Computed values

compound & space group & case & theory & result \\
\hline
Ni₇Co₂Mn₃ & P2/m & +1.6% (001) biaxial strain & PBEsol & lattice constant a 5.032 Å; lattice constant b 3.522 Å; lattice constant c 7.729 Å; density 8.827 g/cm³; mean distance to the nearest neighbour 2.448 Å; shortest distance from Mn to its first shell of neighbours 2.441 Å \\
AuAg7InGa & Pm & - & MACE-MPA-0 (machine-learned potential) & energy of formation -0.01 eV/atom \\
KRbCd2O3 & R-3m & at 1 GPa & LDA & volume 23.2 Å³/atom \\
SnCd₂Pb₂S₅ & R3m & - & PBEsol & hole mass (harmonic mean over directions) 0.301 m_e \\
TiCu & P-6m2 & at 3 GPa & WC & calculated band gap 0.00 eV \\
Pd2Ni2GeSi3 & Pm & +1% biaxial strain in the (001) plane & PBE & calculated band gap 0.00 eV \\
TaLi₂SbO₆ & R3 & at 3 GPa & PBE & change in volume -2.075 % \\
Ga₂AsP & Cm & -2% uniaxial strain parallel to [001] & GFN1-xTB (tight binding) & energy relative to the unstrained cell 3.578 meV/atom; uniaxial stress, positive in tension -2.445 GPa \\
PbGe9 & Imm2 & - & LDA & volume 24.4 Å³/atom \\
GeSi5C6 & P3m1 & on the lattice of SnSi5C6 & GLLB-SC & calculated smallest direct gap 4.306 eV \\
H₂PbFe₂As₂O₁₀ & C2/m & - & PBE & net moment 0.55 μB/atom \\
Ta₂VN₃ & P-6m2 & - & SevenNet-0 (machine-learned potential) & elastic constant C44 73.34 GPa; Poisson's ratio (Hill average) 0.335; longitudinal speed of sound in a polycrystal 6.370 km/s; transverse speed of sound in a polycrystal 3.171 km/s; elastic Debye temperature 484.2 K \\